Computed values

CoNiB [P4/mbm, no. 127], hydrogen in an interstitial position by r2SCAN meta-GGA → binding energy of an extra hydrogen atom to the host lattice -0.51 eV, excess volume of the cell with one added H atom over the pristine cell 2.6 Å^3, M_tot(host cell + one H atom) − M_tot(host cell) 0.07 μ_B, decrease in total magnetic moment on adding one H atom -0.07 μ_B
Y5Pd2Au [P4/ncc, no. 130], hydrogen in an interstitial position by r2SCAN meta-GGA → binding energy of an extra hydrogen atom to the host lattice 1.21 eV, excess volume of the cell with one added H atom over the pristine cell 0.0 Å^3, M_tot(host cell + one H atom) − M_tot(host cell) -0.94 μ_B
LaGd5Al6O18 [P321, no. 150], hydrogen in an interstitial position by r2SCAN meta-GGA (remark: may include the filling of a band) → binding energy of an extra hydrogen atom to the host lattice -3.40 eV
CoGa2 [P4/mmm, no. 123], hydrogen in an interstitial position by r2SCAN meta-GGA → binding energy of an extra hydrogen atom to the host lattice -0.14 eV, excess volume of the cell with one added H atom over the pristine cell 1.9 Å^3, M_tot(host cell + one H atom) − M_tot(host cell) -1.03 μ_B
TiTa2N3 [P6_3/mmc, no. 194], hydrogen in an interstitial position by r2SCAN meta-GGA → binding energy of an extra hydrogen atom to the host lattice -1.23 eV, excess volume of the cell with one added H atom over the pristine cell 3.4 Å^3, M_tot(host cell + one H atom) − M_tot(host cell) 0.90 μ_B
In4SbTe3 [Pm-3m, no. 221], hydrogen in an interstitial position by r2SCAN+rVV10 (remark: in a cell of 8 atoms) → binding energy of an extra hydrogen atom to the host lattice -0.72 eV, excess volume of the cell with one added H atom over the pristine cell 12.6 Å^3
CoNi5 [P-6m2, no. 187], hydrogen in an interstitial position by r2SCAN meta-GGA → binding energy of an extra hydrogen atom to the host lattice -0.11 eV, excess volume of the cell with one added H atom over the pristine cell 2.2 Å^3, M_tot(host cell + one H atom) − M_tot(host cell) -0.48 μ_B, decrease in total magnetic moment on adding one H atom 0.48 μ_B
inverse perovskite Nd3SnN, hydrogen in an interstitial position by r2SCAN meta-GGA (remark: 4f moments left out) → binding energy of an extra hydrogen atom to the host lattice -0.02 eV, excess volume of the cell with one added H atom over the pristine cell 2.6 Å^3, M_tot(host cell + one H atom) − M_tot(host cell) 0.00 μ_B
W3Mo3Ge2Si10 [P4mm, no. 99], hydrogen in an interstitial position by r2SCAN meta-GGA → binding energy of an extra hydrogen atom to the host lattice -0.80 eV, excess volume of the cell with one added H atom over the pristine cell 2.8 Å^3, M_tot(host cell + one H atom) − M_tot(host cell) 0.00 μ_B
Nb6BiTe [Pm-3], interstitial H by r2SCAN meta-GGA → binding energy of an extra hydrogen atom to the host lattice 0.09 eV, excess volume of the cell with one added H atom over the pristine cell 3.4 Å^3
BaNi2Al9 [P6/mmm, no. 191], hydrogen in an interstitial position by r2SCAN meta-GGA → binding energy of an extra hydrogen atom to the host lattice -0.37 eV, excess volume of the cell with one added H atom over the pristine cell 3.5 Å^3, M_tot(host cell + one H atom) − M_tot(host cell) 0.00 μ_B
YCo4Al [Cmmm], interstitial H by r2SCAN meta-GGA → binding energy of an extra hydrogen atom to the host lattice 0.24 eV, excess volume of the cell with one added H atom over the pristine cell 2.5 Å^3, M_tot(host cell + one H atom) − M_tot(host cell) 0.09 μ_B, decrease in total magnetic moment on adding one H atom -0.09 μ_B
HfTi2N3 [C2/m, no. 12], hydrogen in an interstitial position by r2SCAN meta-GGA → binding energy of an extra hydrogen atom to the host lattice -1.97 eV, excess volume of the cell with one added H atom over the pristine cell 3.3 Å^3, M_tot(host cell + one H atom) − M_tot(host cell) 0.00 μ_B
YCo4B [P6/mmm, no. 191], hydrogen in an interstitial position by r2SCAN meta-GGA → binding energy of an extra hydrogen atom to the host lattice 0.01 eV, excess volume of the cell with one added H atom over the pristine cell 2.0 Å^3, M_tot(host cell + one H atom) − M_tot(host cell) 0.11 μ_B, decrease in total magnetic moment on adding one H atom -0.11 μ_B